Calculated properties

According to r2SCAN-L, TaTi₂CrN₄ (P2/m, monoclinic) has a DOS near EF (about ±0.4 eV) of 0.519 states/eV per atom, a spin polarization P close to the Fermi level of 10.40 % and a maximum atom-resolved spin moment of 2.299 μ_B. At the PBEsol level, Sn2Mo2S7Te (Cm) shows a DOS near EF (about ±0.4 eV) of 0.404 states/eV per atom. At the PBEsol level, Mo substituting for V in Y2VIr3 (R-3m) (1 in 4) shows a DOS near EF (about ±0.4 eV) of 0.592 states/eV per atom. According to PBEsol, CuNiMg₄ (P4/mcc, tetragonal) has a DOS near EF (about ±0.4 eV) of 0.400 states/eV per atom. At the HSE06 level, a neutral S vacancy (4-fold site) in Zr5S8 (R-3m) (26-atom cell) shows a DOS near EF (about ±0.4 eV) of 0.287 states/eV per atom. According to OFR2, Ti₆ZrSi₄ (R3̄m, rhombohedral) has a DOS near EF (about ±0.4 eV) of 0.954 states/eV per atom. According to r2SCAN+D3(BJ), a neutral Ru vacancy in BaY3Ru (P63/mmc) (30-atom cell) has a DOS near EF (about ±0.4 eV) of 1.005 states/eV per atom. At the PBEsol level, the neutral Ti(Hf) defect (next to 6 C) in Ti₂Hf₃C₂N₃ (R3̄m, rhombohedral) (supercell size: 40 atoms) shows a DOS near EF (about ±0.4 eV) of 0.296 states/eV per atom. According to r²SCAN, GaAu₃Mg₄ (P4/mmm, tetragonal) has a DOS near EF (about ±0.4 eV) of 0.260 states/eV per atom. At the HISS level, the B(C) defect in Sc₈C₃Se₃O (R3̄m, rhombohedral) (1 of 6 replaced) shows a DOS near EF (about ±0.4 eV) of 0.248 states/eV per atom. According to optB88-vdW, Sn₂ZrSe₆ (P3̄1c, trigonal) has a DOS near EF (about ±0.4 eV) of 0.367 states/eV per atom. At the HSE06 level, SrMg5Y4 (P4/mmm) shows a DOS near EF (about ±0.4 eV) of 0.794 states/eV per atom.